HSE06 run on PtTeCl2 in P-1 finished: calculated smallest direct gap = 1.916 eV
LDA run on chalcopyrite BeGeAs₂(110) slab, thickness t = 7.6 Å finished: calculated smallest direct gap = 0.920 eV
HSEsol+SOC run on rhombohedral Hf₃TiS₈ in R3̄m, No. 166, 2D sheet, number of layers: 3 finished: calculated smallest direct gap = 1.310 eV
LDA run on PtPdSe4 in C2/m, sheet, 1 layer finished: calculated smallest direct gap = 0.970 eV
HISS run on tetragonal Cs₂GeCl₅Br(100) slab in I4mm, No. 107, thickness t = 3.7 Å finished: calculated smallest direct gap = 4.193 eV
r2SCAN+rVV10 run on monoclinic CaZnAs in C2/m, No. 12 finished: calculated smallest direct gap = 1.003 eV
HSE06 run on trigonal K₂PbSnAs₂ in P3m1, No. 156 finished: calculated smallest direct gap = 0.723 eV
HSE12s run on AlB2PAs2 in Imm2 finished: calculated smallest direct gap = 2.035 eV
HISS+SOC run on orthorhombic CsGaH₄(100) slab in Pnma, No. 62, thickness t = 9.9 Å (remark: doubtful: the cells may differ in a second way, such as a distortion that only some of them made, so their differences needn't come from the stated change) finished: calculated smallest direct gap = 6.289 eV
HSE06 run on K2PbSn2Se4 in C2/m, (010) surface, 6.2 Å film finished: calculated smallest direct gap = 1.681 eV
HSE06 run on Al2SiTe in I-42d, (110) surface, 14.7 Å film finished: calculated smallest direct gap = 1.312 eV
HISS+SOC run on tetragonal LaZnSi(100) slab in I4̄m2, No. 119, thickness t = 4.2 Å finished: calculated smallest direct gap = 0.402 eV
HSE06 run on Hg2ZnSe3 in P3m1, (11-20) surface, 10.5 Å film finished: calculated smallest direct gap = 1.426 eV
HSE06 run on orthorhombic AgInTiS₃(010) slab in Cmcm, No. 63, thickness t = 22.7 Å finished: calculated smallest direct gap = 0.324 eV
PBEsol run on triclinic LiC₂HO₂(110) slab in P1̄, No. 2, thickness t = 8.9 Å finished: calculated smallest direct gap = 2.875 eV
HISS+SOC run on MgSbSe₂Br, film with its surfaces parallel to the (110) planes, thickness ≈ 11 Å, indices referred to the ordered cell, Cl substituted for the outermost Br finished: calculated smallest direct gap = 2.670 eV
r²SCAN run on orthorhombic In₃NP₂(100) slab in Imm2, No. 44, thickness t = 7.9 Å finished: calculated smallest direct gap = 1.307 eV
HSE06 run on KHBr2 in P63/mmc finished: calculated smallest direct gap = 5.605 eV
LDA run on monoclinic ZrTiS₄ in P2/m, No. 10, 2D sheet, number of layers: 2 finished: calculated smallest direct gap = 0.346 eV
r2SCAN+D4+SOC run on rhombohedral Al₅PSb₄ in R3m, No. 160 finished: calculated smallest direct gap = 0.494 eV
vdW-DF-cx run on trigonal BaAlSnH in P3m1, No. 156 finished: calculated smallest direct gap = 1.244 eV
HSE06 run on orthorhombic KO(110) slab in Cmce, No. 64, thickness t = 9.6 Å finished: calculated smallest direct gap = 2.426 eV
r²SCAN run on tetragonal KNaNbOF₅(100) slab in P4/nmm, No. 129, thickness t = 8.9 Å finished: calculated smallest direct gap = 4.555 eV
HSE06 run on rhombohedral KScSe₂ in R3m, No. 160 finished: calculated smallest direct gap = 3.067 eV